DFT results

| crystal | space group | functional | result |
|---|---|---|---|
| C24H38N6O4P2PdS4 | P-1 | r2SCAN + spin-orbit coupling | spin splitting of the valence band 0.00 meV; valence-band spin-splitting strength αv 0.00 eV Å; conduction band spin-splitting energy 0.00 meV; SOC-induced spin-splitting parameter α (conduction band) 0.00 eV Å |
| C14H13Cl2NO4 | P-1 | r2SCAN + spin-orbit coupling | spin splitting of the valence band 0.00 meV; valence-band spin-splitting strength αv 0.00 eV Å; conduction band spin-splitting energy 0.00 meV; SOC-induced spin-splitting parameter α (conduction band) 0.00 eV Å |
| Y4Ge3S12 | R3c | r2SCAN + spin-orbit coupling | spin splitting of the valence band 0.00 meV; conduction band spin-splitting energy 2 meV |
| BaMo2O5(SeO3)2 | Cmc21 | r2SCAN + spin-orbit coupling | spin splitting of the valence band 0.00 meV; conduction band spin-splitting energy 0.00 meV |
| Ba3Sc2WO9 | P-3m1 | r2SCAN + spin-orbit coupling | spin splitting of the valence band 0.00 meV; valence-band spin-splitting strength αv 0.00 eV Å; conduction-band spin-orbit splitting ΔSO 0.32 eV; conduction band spin-splitting energy 0.00 meV; SOC-induced spin-splitting parameter α (conduction band) 0.00 eV Å |
| Te2O3F3 | R-3 | r2SCAN + spin-orbit coupling | spin splitting of the valence band 0.00 meV; valence-band spin-splitting strength αv 0.00 eV Å; conduction band spin-splitting energy 0.00 meV; SOC-induced spin-splitting parameter α (conduction band) 0.00 eV Å |
| SrCaBiI | R-3m | r2SCAN + spin-orbit coupling | spin splitting of the valence band 0.00 meV; valence-band spin-splitting strength αv 0.00 eV Å; conduction band spin-splitting energy 0.00 meV; SOC-induced spin-splitting parameter α (conduction band) 0.00 eV Å |
| ScIn2F5 | C2/c | r2SCAN + spin-orbit coupling | spin splitting of the valence band 0.00 meV; valence-band spin-splitting strength αv 0.00 eV Å; conduction band spin-splitting energy 0.00 meV; SOC-induced spin-splitting parameter α (conduction band) 0.00 eV Å |
| Ag(XeF2)2(PF6) | I4/mcm | r2SCAN + spin-orbit coupling | spin splitting of the valence band 0.00 meV; valence-band spin-splitting strength αv 0.00 eV Å; conduction band spin-splitting energy 0.00 meV; SOC-induced spin-splitting parameter α (conduction band) 0.00 eV Å |
| BiCuMo2O8 | P1 | r2SCAN + spin-orbit coupling | spin splitting of the valence band 11 meV; conduction band spin-splitting energy 24 meV |
| KYZnCl6 | P-31c | r2SCAN + spin-orbit coupling | spin splitting of the valence band 0.00 meV; valence-band spin-splitting strength αv 0.00 eV Å; conduction band spin-splitting energy 0.00 meV; SOC-induced spin-splitting parameter α (conduction band) 0.00 eV Å |
| Sr2SnS5 | P21212 | r2SCAN + spin-orbit coupling | spin splitting of the valence band 1 meV; conduction band spin-splitting energy 0.00 meV |
| La3ReO8 | Cmcm | r2SCAN + spin-orbit coupling | spin splitting of the valence band 0.00 meV; valence-band spin-splitting strength αv 0.00 eV Å; conduction band spin-splitting energy 0.00 meV; SOC-induced spin-splitting parameter α (conduction band) 0.00 eV Å |
| SrGeV2O8 | C2/m | r2SCAN + spin-orbit coupling | spin splitting of the valence band 0.00 meV; valence-band spin-splitting strength αv 0.00 eV Å; conduction band spin-splitting energy 0.00 meV; SOC-induced spin-splitting parameter α (conduction band) 0.00 eV Å |
| C14H14AgN5O3 | P2/c | r2SCAN + spin-orbit coupling | spin splitting of the valence band 0.00 meV; valence-band spin-splitting strength αv 0.00 eV Å; conduction band spin-splitting energy 0.00 meV; SOC-induced spin-splitting parameter α (conduction band) 0.00 eV Å |
| BaSi7N10 | Pc | r2SCAN + spin-orbit coupling | spin splitting of the valence band 0.00 meV; conduction band spin-splitting energy 0.00 meV |